hexagonal Mn3Ge [P63/mmc]
functional: DFT-LDA
average volume per atom: 11.1 Å³ per atom

fluorite-type LaH$_2$ [Fm-3m]
functional: r²SCAN+rVV10
binding energy per atom relative to free atoms: 3.72 eV per atom